Computed values

- pristine Ru(0001) slab, band of the C-C stretch of CH bonded to two C and two Ru (mixed with the bend of CH bonded to two C and Ru; the higher in wavenumber of 2 such; one mode per cell) at the reacting site after the step RuCp2 → C10H9Ru* + H* (RuCp2 dissociates at a C-H bond of a ring), 1.0 nm² cell: rev-vdW-DF2 (remark: such values missed their lab check in r2SCAN+rVV10; the product may have lower forms) vibrational frequency in the harmonic approximation 974 cm^-1
- gallium nitride, substitutional Fe impurity at the Ga site paired with a substitutional Be impurity at the Ga site, charge 0, spin 3, about C1 symmetry, nucleus: Fe with 4 N at 1.96 to 1.98 Å, part of the defect and with the most spin: r2SCAN on HSE06 geometries (remark: a state with opposed spins is lower; not HSE06's ground state) net unpaired spin inside the atomic Voronoi polyhedron 4.005 electrons
- freestanding HfO$_{2}$ membrane with (101) faces and 8 cation layers, derived from the polar oIII polymorph (Pca2_1), polar axis c, with 1 × (OH⁻ added on the positive face and H⁺ added on the negative face) per 36 Å² cell: HSE06 on r2SCAN+rVV10 geometries (remark: not checked against measurements; the bare film is only metastable; sensitive to the arrangement of H) ionisation energy change ΔIE from the bare film (bulk band-edge reference, two-face average) -0.55 eV
- amorphous oxide with a metal composition of In:Ga:Zn = 3:1:1, O atom (bonded to 3 In and 1 Zn; 3.36 Å from the defect) at interstitial H (charge -1; as a hydroxyl; nearest metals Zn at 2.6 Å, In at 2.9 Å, In at 2.9 Å, Ga at 3.0 Å and In at 3.1 Å): HSE06 on r2SCAN geometries (remark: such values missed their lab check; a learned potential made the glass; it may ionize in a larger cell; metals trap two of the electrons, and in HSE06 such forms are almost never as stable as charge +1) ¹⁷O quadrupole coupling C_Q (eQV_zz/h) -1.97 MHz
- amorphous oxide with a metal composition of In:Ga:Zn = 4:1:1, In atom (bonded to 5 O at 2.08 to 2.22 Å), defect-free, quenched sample 7: HSE06 on r2SCAN geometries (remark: such values missed their lab check, which had only other elements; a learned potential made the glass) C_Q (e²qQ/h) of ¹¹⁵In -173 MHz
- Ir_Si in IrSi(011) (Si-terminated, top-plane site), axes b < a < c: RPBE on rescaled rev-vdW-DF2 geometries (remark: the same calculation in rev-vdW-DF2 missed its lab check on pure metals) substitutional energy of Ir at the Si site (μ_Ir and μ_Si from the pure solids) 2.48 eV
- Si(100)-(2×1), with one OH and one H on each dimer, and every OH on the same side of the row, Sn atom (in Cl3Sn; bonded to 3 Cl, and to Si of the surface) of reacted SnCl4 (split into Cl3Sn (on Si) and Cl (on Si)), coverage 0.85 per nm²: r2SCAN+rVV10 (remark: the surface is metastable, as it has a lower form; other products may be lower) distance from Sn to its nearest bonded Cl neighbour 2.34 Å, largest bonded Sn–Cl distance 2.38 Å, adsorbate–substrate bond distance d(Sn–Si) 2.59 Å, height relative to the topmost heavy atom of the surface before adsorption 0.9 Å
- nickel monosilicide (Pnma), titanium atoms randomly occupying nickel lattice sites, 6.2 per 100 lattice sites, or 12% of the Ni sites: DFT (PBEsol) (remark: a cell changed shape, which a film might not allow) typical Ti–Ti nearest-neighbor distance 3.36 Å, typical d$_{NN}$(Ti→Ni) 2.62 Å, typical d$_{NN}$(Ti→Si) 2.45 Å, typical Ni–Ni nearest-neighbor distance 2.64 Å, typical d$_{NN}$(Ni→Si) 2.28 Å, typical Si–Si nearest-neighbor distance 2.58 Å
- SiO2 on Si0.75Ge0.25(001) strained to Si, Si atom (bonded to 3 O at 1.63 to 1.66 Å and 1 Si at 2.56 Å; 1.4 Å from the defect's centre; 3.2 Å into the amorphous SiO2 from the interface) at an O vacancy (charge 0; 2.2 Å into the amorphous SiO2 from the interface) in a stack: PBEsol ΔSCF on HSE06 geometries (remark: atoms' shifts narrowly missed their lab check; one small model of the interface; the alloy is an ordered stand-in; the frozen core made Si's shifts 12% too large in test molecules) Si 2p CLS vs. the same atom with the defect absent -0.77 eV, Si 2p core-level shift in the initial-state approximation, with respect to the same atom in the absence of the defect -0.05 eV, final-state (screening) contribution to the Si 2p binding energy shift relative to the same atom in the defect-free structure -0.72 eV
- Al(CH$_{3}$)$_{3}$* → Al(CH$_{3}$)$_{2}$* + CH$_{3}$* on Al-terminated NiAl(100): harmonic transition-state theory on r2SCAN+rVV10//rev-vdW-DF2 (remark: the same calculation in rev-vdW-DF2 missed its lab check on barriers; it probably has a faster way to split; an earlier saddle may be higher) log10 of the rate constant of the forward reaction in s⁻¹ at 200 °C 11.2, log10 of the rate constant of the forward reaction in s⁻¹ at 300 °C 11.4, log10 of the rate constant of the forward reaction in s⁻¹ at 400 °C 11.6, log₁₀(k_−1/s⁻¹), reverse step, per site with θ = 1 for each reacting adsorbate, T = 300 °C 3.8, log10 γ at 300 °C, γ = reaction probability per gas-surface collision 0.0
- an SnS-type monolayer of Sn2STe (Sn and S above, Sn and Te below), relaxed from a polar start: HSE06 on r2SCAN+rVV10 geometries (remark: not checked against measurements) calculated band gap E$_{g}$ 1.2 eV
- zinc oxide (P6$_{3}$mc), Cu_Zn at an a-type edge threading dislocation, Burgers vector 1/3⟨11-20⟩, line along [0001], glide plane (1-100), core structure: 8 ring, one defect per 10.4 Å of line: DFT (r2SCAN) (remark: not checked against measurements) +1/0 charge-state transition energy in the bulk crystal, away from the dislocation, referenced to the bulk valence band edge 0.09 eV
- fluorinated α-Al$_{2}$O$_{3}$(0001) with 15.3 F/nm², ligand transfer F* + CH3COCl → Cl* + CH3COF, which hands Cl to a top Al atom (originally bonded to 3 O and 3 F), 1.37 nm² cell: ωB97M-V//r2SCAN+rVV10 (remark: not checked against measurements; a surface atom is also pulled from its site) energy change from the separated reactants to the products as adsorbed, desorption not included 1.99 eV
- amorphous oxide with a metal composition of In:Ga:Zn = 3:2:1, In atom (neighbours O at 2.07, 2.17, 2.18 and 2.28 Å; H at 1.75 Å; nearest metal Ga at 3.22 Å; 1.75 Å from the defect) at interstitial H (charge -1; as H on metal; nearest metals In at 1.8 Å, Ga at 2.5 Å, Zn at 2.7 Å, In at 3.0 Å and Ga at 3.1 Å): LAK on r2SCAN geometries (remark: such values missed their lab check, which had only other elements; a learned potential made the glass; usually not the lowest form at this charge) C_Q (e²qQ/h) of ¹¹⁵In -431 MHz, η$_{Q}$ 0.37
- Re single atom on free-standing 1L h-BN with a 5-7-7-5 Stone-Wales defect: RPBE on r2SCAN+rVV10 geometries (remark: the same calculation in r2SCAN+rVV10 missed its lab check) transition-state energy relative to the isolated atom, for passage through the sheet 0.80 eV, energy at the top of the pass-through path measured from the adatom state on the pristine monolayer 0.63 eV
- amorphous oxide with a metal composition of In:Ga:Zn = 5:1:6, O atom (bonded to 1 Ga and 2 Zn; 3.04 Å from the defect) at interstitial H (charge +1; as a hydroxyl; nearest metals In at 2.6 Å, Zn at 2.7 Å, In at 2.8 Å, In at 2.8 Å and Ga at 2.9 Å): DFT (r2SCAN) (remark: not checked against measurements; a learned potential made the glass; without the cell's charged background, about 0.2 eV higher per unit of positive charge; with the core hole its sign may differ) O 1s XPS binding energy shift (initial-state approximation) referenced to the mean of all O sites in the defect-free film -0.12 eV, O 1s binding energy shift in the initial-state approximation, relative to the same atom without the defect 0.02 eV